{"compound": "OsSi2P4", "space_group": "Pc", "method": "r2SCAN meta-GGA", "V/N [Å³ per atom]": 16.4}
{"compound": "Al4S11Si2Te3Tl8", "space_group": "No. 1", "method": "r2SCAN+rVV10", "V/N [Å³ per atom]": 27.5}
{"compound": "Cd7P16Sn", "space_group": "No. 1", "method": "r2SCANh", "V/N [Å³ per atom]": 23.5}
{"compound": "GeSSc", "space_group": "No. 129", "method": "r2SCAN meta-GGA", "V/N [Å³ per atom]": 18.2}
{"compound": "GeLi2SrTe4", "space_group": "No. 121", "method": "r2SCAN+rVV10", "V/N [Å³ per atom]": 30.1}
{"compound": "B4N4O2Ti", "space_group": "No. 143", "method": "r2SCAN meta-GGA", "V/N [Å³ per atom]": 10.1}
{"compound": "Ag2SeTe2", "space_group": "No. 166", "method": "r2SCAN+rVV10", "V/N [Å³ per atom]": 25.8}
{"compound": "Cu2NiGe", "space_group": "P-3m1", "method": "r2SCAN meta-GGA", "V/N [Å³ per atom]": 11.9}
{"compound": "BNi13Pd3", "space_group": "No. 166", "method": "r2SCAN meta-GGA", "V/N [Å³ per atom]": 11.2}
{"compound": "CuVO4", "space_group": "C2/c", "method": "r2SCAN+U", "V/N [Å³ per atom]": 14.9}
{"compound": "F7Nb3", "space_group": "No. 64", "method": "r2SCAN+rVV10", "V/N [Å³ per atom]": 14.3}
{"compound": "H4InK", "space_group": "No. 62", "method": "r2SCAN meta-GGA", "V/N [Å³ per atom]": 16.9}
{"compound": "Pd29Se4", "space_group": "No. 99", "method": "r2SCAN+rVV10", "V/N [Å³ per atom]": 16.2}
{"compound": "HgScO2", "space_group": "C2/m", "method": "HSE06 hybrid DFT", "V/N [Å³ per atom]": 16.3}
{"compound": "pyrochlore O7Pb2Rh2", "method": "SCAN", "V/N [Å³ per atom]": 11.9}
{"compound": "Al2NiRh", "space_group": "No. 123", "method": "r2SCAN+rVV10", "V/N [Å³ per atom]": 12.4}